First-principles data

Within AMSET without the carriers' screening of phonons (r²SCAN's bands fitted to HSE06's, with spin-orbit coupling), Ga₂Te₅ (digallium pentatelluride) (space group P4/nnc, No. 126) (temperature: 600, bands: hse06, carriers: holes, doping: 19) is found to have an AMSET hole drift mobility at T = 600 K of 17 cm² V⁻¹ s⁻¹, an AMSET hole mobility along the second-best axis at 600 K of 21 cm² V⁻¹ s⁻¹, a ratio of POP to total scattering rate for holes in the pristine crystal at T = 600 K of 89 %, an inverse hole lifetime due to polar phonons in the impurity-free crystal at 600 K of 154.5 per ps, a hole mobility at p = 10¹⁹ cm⁻³ and 600 K (AMSET) of 15 cm² V⁻¹ s⁻¹ and a σ (p = 10¹⁹ cm⁻³, 600 K, AMSET) of 24 S/cm. Ba₂ZnN₂ (space group I4/mmm, No. 139) (temperature: 600, bands: hse06, carriers: holes, doping: 19) was studied in AMSET without the carriers' screening of phonons (r²SCAN's bands fitted to HSE06's, without spin-orbit coupling), where its AMSET hole drift mobility at T = 600 K equals 4 cm² V⁻¹ s⁻¹, its AMSET hole mobility along the second-best axis at 600 K equals 5 cm² V⁻¹ s⁻¹, its ratio of POP to total scattering rate for holes in the pristine crystal at T = 600 K equals 97 %, its inverse hole lifetime due to polar phonons in the impurity-free crystal at 600 K equals 487.2 per ps, its hole mobility at p = 10¹⁹ cm⁻³ and 600 K (AMSET) equals 3 cm² V⁻¹ s⁻¹ and its σ (p = 10¹⁹ cm⁻³, 600 K, AMSET) equals 6 S/cm. Within AMSET without the carriers' screening of phonons (r²SCAN's bands fitted to HSE06's, with spin-orbit coupling), Hg₂CdZnTe₄ (space group I-42m, No. 121) (temperature: 600, bands: hse06, carriers: holes, doping: 19) is found to have an AMSET hole drift mobility at T = 600 K of 29 cm² V⁻¹ s⁻¹, an AMSET hole mobility along the second-best axis at 600 K of 28 cm² V⁻¹ s⁻¹, a ratio of POP to total scattering rate for holes in the pristine crystal at T = 600 K of 95 %, an inverse hole lifetime due to polar phonons in the impurity-free crystal at 600 K of 118.0 per ps, a hole mobility at p = 10¹⁹ cm⁻³ and 600 K (AMSET) of 27 cm² V⁻¹ s⁻¹ and a σ (p = 10¹⁹ cm⁻³, 600 K, AMSET) of 43 S/cm. Within AMSET without the carriers' screening of phonons (r²SCAN's bands fitted to HSE06's, with spin-orbit coupling), Bi₂NiO₄ (space group P4/ncc, No. 130) (temperature: 600, bands: hse06, carriers: holes, doping: 19) is found to have an AMSET hole drift mobility at T = 600 K of 2 cm² V⁻¹ s⁻¹, an AMSET hole mobility along the second-best axis at 600 K of 0.0 cm² V⁻¹ s⁻¹, a ratio of POP to total scattering rate for holes in the pristine crystal at T = 600 K of 88 %, an inverse hole lifetime due to polar phonons in the impurity-free crystal at 600 K of 463.0 per ps, a hole mobility at p = 10¹⁹ cm⁻³ and 600 K (AMSET) of 1 cm² V⁻¹ s⁻¹ and a σ (p = 10¹⁹ cm⁻³, 600 K, AMSET) of 2 S/cm.